First-principles data

formula & space group & system & method & remark & volume [Å³/atom] \\
\hline
yttrium nickel silicide YNiSi & P63/mmc & - & PET-OMat-S (machine-learned potential) & - & 18.2 \\
Al2NP & R3m & - & SevenNet-l3i5 (machine-learned potential) & - & 14.8 \\
KTaF6 (potassium hexafluorotantalate) & Fm-3m & - & MS-B86bl & - & 25.6 \\
CaRu2SiGe & I4mm & - & PBEsol & - & 17.1 \\
BaSrPtGa & R3m & - & OFR2 & - & 35.1 \\
CoNi2Cu3Zn3Al3 & Cmm2 & - & SG4 & - & 12.1 \\
barium hafnium oxide Ba4Hf3O10 & I4/mmm & external pressure of 8 GPa & r2SCAN & - & 14.7 \\
barium iridium germanide BaIrGe3 & Fmm2 & - & r2SCAN & - & 21.3 \\
Ti2Mg intermetallic & Cmcm & - & r2SCAN & - & 18.4 \\
NbOsP & F-43m & - & HSE06 & - & 16.6 \\
Ca3EuSn8 intermetallic & P-3m1 & - & PET-OMat-S (machine-learned potential) & - & 30.8 \\
GeTiO4 & P21/c & - & r²SCAN+D3(BJ)-ATM & - & 9.8 \\
TiSnSe2Te2 & C2/m & - & PET-MAD-S 1.6 (machine-learned potential) & doubtful: it relaxed to a cell whose proportions differ from the given one's by over 8% & 29.3 \\
titanium telluride Ti2Te3 & R-3m & - & r²SCAN+rVV10 & - & 26.3 \\
As4Se3 (tetraarsenic triselenide) & R-3m & external pressure of 3 GPa & r²SCAN+D3(BJ) & - & 21.2 \\
Ga2BiSbS4 & P2 & - & HSEsol & - & 21.5 \\
HfSnPt2Se8 & P2/m & - & optB88-vdW & - & 24.4 \\
MgLa2Zn & Fm-3m & - & MACE-MPA-0 (machine-learned potential) & - & 28.9 \\
NaIn2GaCl4 & P2/m & - & LDA & - & 25.3 \\
Ir2PtCu2Al3 intermetallic & Cmm2 & - & PBEsol & - & 13.5 \\
barium yttrium oxide Ba3Y4O9 & R3 & - & MACE-MPA-0 (machine-learned potential) & - & 17.6 \\
Ba2Zn4AlGaPb2 & Amm2 & - & PET-MAD-S 1.6 (machine-learned potential) & - & 24.8 \\
ordered Cd0.2Hg0.4Zn0.4Se & I-4m2 & - & HSE06 & - & 26.7 \\
ordered In0.4Al0.6P0.8Sb0.2 & R3m & (11-20)-plane biaxial strain: +1% & PBEsol & - & 24.3 \\